Q: What does DFT (r2SCAN) give for TiNiSi2 (P4/mmm, No. 123)?
A: The near-Fermi-level density of states (DOS, window half-width ≈ 0.2 eV) is 0.446 states/eV per atom and the average Fermi velocity is 4.584 10⁵ m/s.